DFT results

gas-phase protolysis Rh(C2H4)2(acac) + HBr → Rh(C2H4)2Br + Hacac, Hacac: acetylacetone (enol), acac: acetylacetonate by r2SCAN-D4//ωB97X-D3(BJ) (remark: the same calculation in ωB97M-V missed its lab check on activation energies; the saddle lies below the separated products) -> enthalpy of activation at 298 K (singlet pathway, from separated reactants) 5.3 kJ mol⁻¹
gas-phase ligand exchange Ir(cod)Cp + Al(CH3)3 → Ir(CH3)(cod) + Al(CH3)2Cp, cod: 1,5-cyclooctadiene by PW6B95-D3(BJ)//ωB97X-D3(BJ) (remark: not checked against measurements; the saddle lies below the separated products; part of the path wasn't followed, so the barrier may be higher) -> enthalpy of activation at 298 K (singlet pathway, from separated reactants) 36.2 kJ mol⁻¹
the gas-phase protolysis Ru(OH)2F3 + H2O → Ru(OH)3F2 + HF by r2SCAN-D4//ωB97X-D3(BJ) (remark: the same calculation in ωB97M-V missed its lab check on activation energies) -> 298 K activation enthalpy for the doublet channel measured from the separated-reactant asymptote -13.5 kJ mol⁻¹